Relaxed structures from a DFT study of the Ga vacancy at the Ga core of the 30° Shockley partial in GaP (F-43m)

They can include metastable forms and reference structures, such as a clean host or a free molecule. Learned potentials proposed many of the starting structures, and made any amorphous part.

The defect in the dipole's cell (Ga287P288, net moment 1 μB), relaxed in r2SCAN:
575
Lattice="20.6184 -18.908 0.9328 19.5518 18.908 -0.8187 0 0 15.4207" pbc="T T T"
P 12.01 9.065 -0.33
Ga 27.622 9.817 -0.288
P 16.535 5.901 -0.171
P 23.227 5.879 -0.153
Ga 25.447 6.652 -0.207
P 18.74 9.034 -0.156
P 25.414 9.014 -0.209
Ga 14.256 9.84 -0.216
Ga 20.969 9.81 -0.155
P 14.277 12.208 -0.187
Ga 16.602 3.544 -0.109
Ga 23.3 3.52 -0.096
Ga 18.769 6.674 -0.145
P 20.968 12.172 -0.119
Ga 16.523 12.976 -0.122
Ga 23.19 12.951 -0.15
P 23.211 15.313 -0.075
Ga 21.191 0.38 0.049
P 16.584 15.338 -0.038
Ga 18.829 16.133 -0.018
P 12.472 -0.44 0.142
Ga 14.629 0.401 0.055
Ga 12.491 -2.807 0.277
Ga 25.826 -2.732 0.259
P 28.16 -6.641 0.408
Ga 10.314 -6.063 0.446
P 10.345 -3.747 0.454
P 8.069 -6.748 0.563
Ga 30.353 -5.692 0.56
P 30.279 -3.235 0.57
Ga 5.863 -2.796 0.685
P 5.907 -0.416 0.822
Ga 32.588 -2.633 0.868
Ga 3.759 0.423 0.927
P 39.643 -0.405 1.056
Ga 37.444 0.406 1.115
P 4.062 2.772 1.154
Ga 6.332 3.546 1.221
P 32.838 -0.235 1.285
P 6.387 5.909 1.323
Ga 33.223 3.601 1.424
P 33.201 5.946 1.461
Ga 8.64 6.674 1.506
P 9.214 -0.604 1.615
P 10.987 2.701 1.628
P 31.022 2.804 1.592
Ga 28.755 6.712 1.587
P 28.745 9.059 1.618
Ga 10.887 9.889 1.567
Ga 13.214 3.538 1.737
P 13.161 5.902 1.664
P 26.567 5.868 1.711
Ga 15.401 6.686 1.742
P 15.382 9.05 1.723
Ga 24.303 9.798 1.728
P 17.726 2.749 1.842
P 24.421 2.729 1.829
Ga 19.954 3.527 1.847
Ga 26.646 3.494 1.759
P 19.887 5.887 1.79
Ga 22.113 6.663 1.776
P 22.08 9.023 1.768
Ga 17.621 9.824 1.77
P 17.632 12.187 1.806
P 24.295 12.158 1.76
Ga 19.865 12.967 1.82
Ga 24.557 0.364 1.941
P 30.845 0.616 1.914
P 19.914 15.33 1.901
Ga 22.143 16.126 1.881
P 15.651 -0.397 2.036
P 22.333 -0.407 1.977
Ga 11.305 0.376 1.995
Ga 17.866 0.393 1.994
P 18.021 -16.134 2.111
Ga 20.245 -15.34 2.084
P 20.225 -3.545 2.111
Ga 15.775 -2.756 2.135
Ga 22.45 -2.764 2.117
P 20.301 -12.98 2.161
Ga 15.869 -12.184 2.213
Ga 22.532 -12.193 2.175
P 15.865 -9.828 2.24
P 22.55 -9.833 2.205
Ga 18.087 -9.044 2.202
P 18.062 -6.686 2.188
P 24.774 -6.685 2.232
Ga 20.286 -5.903 2.176
P 13.569 -3.562 2.222
P 26.952 -3.527 2.222
Ga 24.785 -9.045 2.253
Ga 13.609 -5.922 2.26
Ga 27.011 -5.878 2.309
Ga 9.188 -2.893 2.306
P 29.278 -9.852 2.402
Ga 11.416 -9.081 2.361
P 11.402 -6.73 2.393
P 31.518 -6.631 2.462
Ga 6.956 -5.97 2.506
Ga 29.038 -2.339 2.499
P 6.973 -3.616 2.559
Ga 7.215 0.39 2.63
Ga 33.769 -5.878 2.653
P 33.817 -3.506 2.73
Ga 36.093 -2.771 2.828
P 2.731 -0.411 2.86
Ga 0.534 0.404 2.916
P 36.342 -0.412 3.021
Ga 34.175 0.416 3.138
P 7.501 2.71 3.136
P 34.283 2.783 3.326
Ga 32.089 6.701 3.408
Ga 9.781 3.451 3.481
Ga 29.838 3.624 3.49
P 9.775 5.842 3.464
P 29.859 5.957 3.495
P 12.009 9.06 3.521
Ga 27.984 -0.114 3.57
P 27.78 2.497 3.574
Ga 12.012 6.677 3.566
Ga 25.457 6.656 3.638
P 25.42 9.019 3.643
Ga 14.251 9.845 3.636
Ga 27.632 9.818 3.565
P 14.35 2.747 3.707
Ga 23.301 3.515 3.744
P 16.527 5.894 3.685
P 23.235 5.878 3.698
Ga 18.763 6.672 3.711
P 18.739 9.034 3.699
Ga 20.969 9.813 3.7
P 14.266 12.217 3.661
P 20.977 12.178 3.735
Ga 16.513 12.977 3.736
Ga 23.204 12.961 3.705
P 21.08 2.739 3.782
Ga 16.59 3.533 3.751
P 16.567 15.339 3.824
P 23.255 15.328 3.778
Ga 18.809 16.129 3.842
P 25.654 -0.45 3.879
P 19.007 -0.402 3.914
Ga 14.475 0.395 3.934
Ga 21.219 0.381 3.893
P 21.336 -16.137 4.008
Ga 23.575 -15.34 4.022
Ga 19.11 -2.76 4.031
P 12.23 -0.417 4.04
Ga 16.937 -15.331 4.062
P 16.97 -12.974 4.127
P 23.643 -12.98 4.107
Ga 19.191 -12.19 4.097
P 19.197 -9.832 4.127
Ga 21.424 -9.051 4.129
P 21.399 -6.696 4.114
Ga 16.948 -5.908 4.117
Ga 23.63 -5.922 4.144
P 23.548 -3.573 4.077
P 16.895 -3.549 4.059
Ga 12.437 -2.772 4.137
Ga 25.766 -2.794 4.099
Ga 25.885 -12.196 4.174
P 25.915 -9.831 4.194
Ga 14.752 -9.059 4.178
P 14.732 -6.702 4.172
P 12.539 -9.862 4.255
Ga 28.158 -9.037 4.305
P 28.168 -6.663 4.259
Ga 10.257 -5.908 4.31
P 10.219 -3.515 4.324
P 30.441 -3.456 4.284
P 8.061 -6.733 4.419
Ga 30.408 -5.828 4.369
Ga 5.934 -2.795 4.534
P 6.186 -0.426 4.633
Ga 30.969 0.614 4.615
Ga 32.706 -2.754 4.682
Ga 3.939 0.395 4.75
P 39.576 -0.408 4.931
P 33.012 -0.408 4.999
Ga 37.377 0.401 5
P 4.092 2.758 5.001
Ga 6.349 3.532 5.062
P 6.396 5.899 5.167
Ga 33.185 3.618 5.256
P 33.205 5.959 5.319
P 30.993 2.843 5.351
Ga 8.644 6.667 5.355
Ga 10.893 9.864 5.432
P 10.944 2.677 5.509
Ga 26.662 3.412 5.498
P 26.579 5.812 5.524
P 13.148 5.885 5.525
Ga 28.757 6.689 5.453
P 28.744 9.042 5.472
Ga 13.194 3.515 5.602
P 19.887 5.886 5.643
Ga 15.391 6.678 5.596
Ga 22.114 6.659 5.624
P 15.376 9.045 5.574
P 22.078 9.02 5.622
Ga 17.617 9.819 5.624
Ga 24.302 9.792 5.58
P 24.288 12.151 5.62
P 29.085 -0.394 5.704
P 17.731 2.75 5.694
P 24.422 2.716 5.665
Ga 19.958 3.527 5.698
P 17.632 12.183 5.657
Ga 19.866 12.966 5.671
P 19.919 15.329 5.747
Ga 22.148 16.131 5.722
P 15.671 -0.402 5.834
P 22.325 -0.414 5.837
Ga 17.879 0.393 5.815
Ga 24.548 0.359 5.791
Ga 20.233 -15.34 5.947
P 18.008 -16.139 5.978
P 20.295 -12.979 6.019
Ga 22.526 -12.189 6.033
P 18.059 -6.686 6.049
Ga 20.283 -5.905 6.036
P 13.571 -3.569 6.043
P 20.218 -3.547 5.977
Ga 15.775 -2.761 5.975
Ga 22.44 -2.769 5.983
Ga 11.176 0.367 6.045
Ga 15.869 -12.178 6.069
P 15.865 -9.824 6.1
P 22.55 -9.829 6.061
Ga 18.086 -9.043 6.06
Ga 24.788 -9.045 6.111
P 24.784 -6.683 6.085
Ga 13.611 -5.929 6.1
P 27.005 -3.519 6.06
Ga 29.277 -2.711 6.149
Ga 11.414 -9.093 6.182
P 11.403 -6.742 6.183
Ga 27.024 -5.88 6.16
P 29.28 -9.862 6.256
P 31.527 -6.669 6.331
Ga 6.949 -5.982 6.372
Ga 9.155 -2.891 6.374
Ga 33.773 -5.902 6.528
P 6.948 -3.633 6.453
P 33.823 -3.536 6.626
P 2.762 -0.405 6.65
Ga 36.079 -2.762 6.697
Ga 0.558 0.402 6.723
Ga 7.082 0.407 6.686
P 36.224 -0.392 6.904
Ga 34.002 0.438 7.012
P 7.463 2.737 7.014
P 9.155 -0.598 7.061
P 34.226 2.794 7.173
Ga 29.892 3.55 7.342
P 9.766 5.852 7.325
Ga 32.086 6.723 7.266
Ga 9.757 3.469 7.352
P 29.882 5.917 7.353
Ga 12.009 6.674 7.428
P 12.012 9.051 7.387
Ga 27.624 9.804 7.413
P 27.714 2.743 7.497
P 16.531 5.905 7.54
P 23.234 5.87 7.547
Ga 25.462 6.62 7.465
P 25.421 8.99 7.483
Ga 14.256 9.832 7.496
P 14.278 12.199 7.525
Ga 27.897 0.4 7.594
P 21.084 2.736 7.634
P 14.373 2.75 7.562
Ga 16.601 3.546 7.602
Ga 23.309 3.51 7.593
Ga 18.767 6.676 7.565
P 18.736 9.036 7.556
Ga 20.966 9.81 7.555
P 20.964 12.172 7.593
Ga 16.521 12.975 7.589
Ga 23.187 12.952 7.56
P 23.207 15.313 7.637
P 25.681 -0.408 7.726
Ga 21.199 0.378 7.748
P 16.584 15.338 7.673
Ga 18.826 16.133 7.693
P 18.976 -0.398 7.774
Ga 14.628 0.403 7.767
P 21.345 -16.14 7.855
Ga 16.901 -15.341 7.917
Ga 23.584 -15.344 7.867
P 16.878 -3.541 7.918
P 23.597 -3.546 7.921
Ga 19.096 -2.756 7.889
Ga 25.835 -2.759 7.946
P 12.472 -0.44 7.853
P 16.96 -12.98 7.983
P 23.646 -12.983 7.954
Ga 19.185 -12.192 7.954
Ga 25.89 -12.208 8.023
P 19.2 -9.832 7.982
P 25.916 -9.84 8.048
Ga 14.745 -9.049 8.036
Ga 21.429 -9.046 7.985
P 14.719 -6.691 8.031
P 21.413 -6.687 7.968
Ga 16.938 -5.901 7.974
Ga 23.646 -5.904 7.995
Ga 12.49 -2.808 7.987
P 12.524 -9.829 8.113
P 28.166 -6.673 8.116
Ga 28.158 -9.048 8.159
Ga 10.313 -6.067 8.154
Ga 30.407 -5.847 8.227
P 10.344 -3.75 8.163
P 30.43 -3.467 8.161
P 8.07 -6.758 8.269
Ga 5.86 -2.797 8.397
P 5.905 -0.417 8.535
Ga 32.692 -2.707 8.554
Ga 3.756 0.421 8.64
P 39.623 -0.404 8.761
Ga 37.414 0.399 8.813
P 32.864 -0.356 8.926
P 4.062 2.77 8.867
Ga 6.331 3.543 8.933
P 6.386 5.906 9.035
Ga 33.16 3.607 9.136
P 33.201 5.954 9.174
Ga 8.639 6.668 9.219
P 9.215 -0.605 9.326
P 10.987 2.701 9.34
P 30.956 2.87 9.289
Ga 28.766 6.708 9.292
P 28.748 9.057 9.323
Ga 10.891 9.868 9.292
Ga 26.623 3.524 9.448
P 13.158 5.906 9.384
P 26.568 5.885 9.405
P 15.378 9.053 9.441
Ga 24.308 9.79 9.422
P 24.415 2.736 9.535
Ga 13.214 3.541 9.452
P 19.891 5.886 9.497
Ga 15.4 6.688 9.456
Ga 22.12 6.658 9.479
P 22.084 9.019 9.473
Ga 17.618 9.826 9.483
P 17.626 12.189 9.522
P 24.297 12.152 9.463
Ga 19.861 12.968 9.532
P 28.884 -0.399 9.592
Ga 24.552 0.378 9.646
P 17.731 2.751 9.551
Ga 19.962 3.526 9.553
P 19.907 15.331 9.616
Ga 22.137 16.126 9.594
P 15.656 -0.394 9.746
P 22.335 -0.406 9.684
Ga 11.305 0.376 9.706
Ga 17.872 0.395 9.704
P 18.007 -16.141 9.82
Ga 20.233 -15.344 9.794
P 20.233 -3.542 9.822
Ga 15.775 -2.754 9.846
Ga 22.461 -2.762 9.827
P 20.297 -12.983 9.871
Ga 15.864 -12.179 9.924
Ga 22.529 -12.196 9.886
P 15.867 -9.824 9.95
P 22.549 -9.834 9.915
Ga 18.088 -9.041 9.912
P 18.065 -6.683 9.898
P 24.776 -6.689 9.94
Ga 20.289 -5.9 9.886
P 13.569 -3.56 9.932
P 26.971 -3.538 9.927
Ga 30.936 0.616 9.942
Ga 24.785 -9.05 9.963
Ga 13.609 -5.92 9.971
Ga 27.013 -5.896 10.016
Ga 9.188 -2.895 10.015
Ga 29.201 -2.709 9.996
P 29.277 -9.86 10.117
Ga 11.417 -9.078 10.071
P 11.402 -6.728 10.103
P 31.526 -6.661 10.193
Ga 6.959 -5.976 10.212
P 6.974 -3.621 10.268
Ga 7.215 0.389 10.341
Ga 33.778 -5.905 10.379
P 33.831 -3.542 10.468
Ga 36.095 -2.775 10.545
P 2.721 -0.41 10.57
Ga 0.519 0.402 10.623
P 36.332 -0.415 10.735
Ga 34.143 0.372 10.821
P 7.502 2.71 10.847
P 34.252 2.761 11.018
Ga 32.098 6.726 11.119
Ga 9.782 3.452 11.193
Ga 29.887 3.691 11.227
P 9.775 5.844 11.179
P 29.865 6.013 11.227
Ga 12.009 6.686 11.289
Ga 25.453 6.677 11.34
P 25.42 9.033 11.346
P 12.002 9.074 11.257
Ga 27.639 9.815 11.274
P 14.354 2.748 11.418
P 27.732 2.757 11.376
P 16.53 5.895 11.395
P 23.238 5.882 11.408
Ga 18.767 6.671 11.42
P 18.742 9.034 11.408
Ga 14.249 9.847 11.36
Ga 20.974 9.812 11.407
P 14.259 12.218 11.398
P 20.979 12.176 11.443
Ga 23.207 12.957 11.411
P 21.085 2.742 11.493
Ga 16.594 3.534 11.46
Ga 23.304 3.521 11.464
Ga 16.507 12.979 11.455
P 23.256 15.325 11.485
P 19.016 -0.398 11.625
P 25.617 -0.404 11.623
Ga 14.478 0.397 11.644
Ga 21.23 0.385 11.609
Ga 27.811 0.379 11.552
P 16.554 15.341 11.551
Ga 18.8 16.13 11.559
P 21.333 -16.139 11.716
Ga 23.573 -15.34 11.731
Ga 19.116 -2.755 11.74
Ga 16.907 -15.342 11.764
P 16.965 -12.979 11.835
P 23.642 -12.979 11.817
Ga 19.187 -12.191 11.806
P 19.2 -9.829 11.837
Ga 21.428 -9.044 11.839
P 21.41 -6.685 11.823
Ga 16.953 -5.901 11.827
P 16.9 -3.543 11.768
P 23.587 -3.546 11.78
Ga 12.437 -2.77 11.847
Ga 25.819 -2.753 11.821
P 12.232 -0.415 11.75
Ga 25.885 -12.195 11.884
P 25.915 -9.828 11.905
Ga 14.759 -9.047 11.889
P 14.737 -6.693 11.882
Ga 23.642 -5.903 11.852
P 12.547 -9.841 11.967
Ga 28.157 -9.034 12.016
P 28.167 -6.657 11.973
Ga 10.259 -5.906 12.02
P 10.22 -3.513 12.034
P 30.423 -3.423 12.01
P 8.064 -6.734 12.128
Ga 30.404 -5.81 12.081
Ga 5.935 -2.797 12.242
P 6.184 -0.427 12.341
Ga 32.714 -2.725 12.398
Ga 30.998 0.616 12.424
Ga 3.937 0.395 12.457
P 39.568 -0.407 12.645
Ga 37.367 0.402 12.712
P 4.092 2.759 12.709
P 33.055 -0.399 12.773
Ga 6.35 3.536 12.771
P 6.397 5.904 12.877
Ga 33.187 3.624 12.959
P 33.214 5.967 13.026
P 31.001 2.869 13.103
Ga 8.646 6.676 13.067
P 10.946 2.678 13.22
P 13.15 5.886 13.238
Ga 28.765 6.715 13.188
P 28.749 9.063 13.197
Ga 10.877 9.917 13.16
Ga 13.196 3.515 13.313
Ga 26.615 3.556 13.287
P 26.559 5.912 13.264
Ga 15.395 6.677 13.308
Ga 22.117 6.662 13.337
P 15.38 9.043 13.289
P 22.081 9.021 13.332
Ga 17.621 9.818 13.334
Ga 24.303 9.794 13.292
P 24.29 12.153 13.33
P 24.415 2.742 13.401
P 17.734 2.75 13.404
Ga 19.961 3.528 13.411
P 19.891 5.887 13.353
P 17.635 12.182 13.369
Ga 19.869 12.965 13.38
Ga 22.15 16.13 13.43
P 15.674 -0.401 13.543
P 29.072 -0.3 13.476
Ga 17.882 0.394 13.525
P 19.921 15.329 13.457
P 22.329 -0.4 13.566
Ga 24.551 0.383 13.559
P 18.003 -16.138 13.678
Ga 20.23 -15.339 13.652
P 20.295 -12.978 13.727
Ga 22.526 -12.185 13.743
Ga 20.29 -5.898 13.745
P 20.23 -3.54 13.683
Ga 15.778 -2.759 13.684
Ga 22.455 -2.757 13.689
Ga 15.875 -12.171 13.776
P 15.871 -9.818 13.809
P 22.552 -9.824 13.771
Ga 18.092 -9.037 13.769
Ga 24.789 -9.036 13.821
P 18.065 -6.68 13.758
P 24.784 -6.673 13.796
Ga 13.615 -5.923 13.81
P 13.574 -3.565 13.753
P 26.992 -3.499 13.784
Ga 11.177 0.368 13.755
Ga 11.42 -9.08 13.895
P 11.407 -6.732 13.896
Ga 27.02 -5.863 13.87
Ga 29.221 -2.623 13.862
P 29.278 -9.848 13.969
P 31.49 -6.587 14.082
Ga 6.952 -5.982 14.081
Ga 9.156 -2.89 14.084
P 6.949 -3.632 14.162
Ga 33.753 -5.871 14.257
P 33.775 -3.498 14.375
Ga 36.055 -2.757 14.423
P 2.764 -0.405 14.358
Ga 0.561 0.405 14.431
Ga 7.082 0.408 14.394
P 36.248 -0.391 14.649
Ga 34.044 0.46 14.732
P 7.463 2.739 14.723
P 9.156 -0.597 14.77
P 34.255 2.81 14.871
P 9.766 5.856 15.034
Ga 32.095 6.729 14.971
Ga 9.758 3.471 15.061
Ga 29.91 3.559 15.067
P 29.895 5.924 15.09
Ga 12.008 6.683 15.134
P 27.719 2.797 15.21
P 14.375 2.747 15.27
P 21.078 2.739 15.352
P 18.971 -0.397 15.487
P 25.744 -0.378 15.475
Ga 28.003 0.473 15.475
P 21.346 -16.137 15.561
Ga 16.925 -15.332 15.623
Ga 23.585 -15.34 15.574
P 16.881 -3.54 15.626
P 23.595 -3.533 15.632
Ga 19.099 -2.755 15.596
P 16.968 -12.973 15.692
P 23.649 -12.978 15.663
Ga 19.191 -12.187 15.664
Ga 25.894 -12.199 15.732
P 19.204 -9.827 15.693
Ga 14.749 -9.046 15.745
Ga 21.432 -9.041 15.696
P 14.721 -6.688 15.741
P 21.416 -6.681 15.678
Ga 16.94 -5.9 15.684
Ga 23.649 -5.893 15.708
P 12.529 -9.825 15.825
P 25.92 -9.828 15.758
Ga 28.162 -9.025 15.87
